Computed values

r2SCAN with HSE06 band edges run on In2AsP(001) with a TaGe2 overlayer (remark: this method failed a lab check: a barrier's change between two contacts on one III–V crystal; this method failed a lab check: a barrier's change between two nitrides or other such compounds on Si or Ge) finished: electron barrier height = 0.01 eV, hole barrier height = 0.74 eV
r2SCAN with HSE06 band edges run on YB2 on GaN(0001) (remark: this method failed its lab check) finished: electron barrier height = 0.21 eV, hole barrier height = 2.94 eV
r2SCAN+rVV10 with HSE06 band edges run on Au(001) on Sr-ended SrSnO3(010) (orthorhombic perovskite structure) finished: electron barrier height = 1.71 eV
r2SCAN+rVV10 with HSE06 band edges run on P63/mmc Ti3Al(0001) on P6322 BaAl2O4(0001) (remark: this method failed a lab check: a barrier's change between two metals on one substrate) finished: electron barrier height = 1.18 eV, hole barrier height = 4.45 eV
r2SCAN+rVV10 with HSE06 band edges run on Rh(111) deposited on TiO2-terminated cubic perovskite-type BaTiO3(001) finished: electron barrier height = 0.30 eV
r2SCAN+rVV10 with HSE06 band edges run on film of rhombohedral PtTe(0001) on orthorhombic SrCaGe(100) (remark: this method failed a lab check: a barrier's change between two metals on one substrate) finished: electron barrier height = 0.76 eV, hole barrier height = 0.10 eV
r2SCAN+rVV10 with HSE06 band edges run on film of monoclinic MoO2(100) on orthorhombic PbZrO3(011) (remark: this method failed a lab check: a barrier's change between two metals on one substrate) finished: electron barrier height = 1.23 eV, hole barrier height = 2.30 eV
r2SCAN+rVV10 with HSE06 band edges run on film of C40 TaGe2(0001) on cubic CdF2(111) (remark: this method failed a lab check: a barrier's change between two metals on one substrate) finished: electron barrier height = 0.24 eV, hole barrier height = 4.98 eV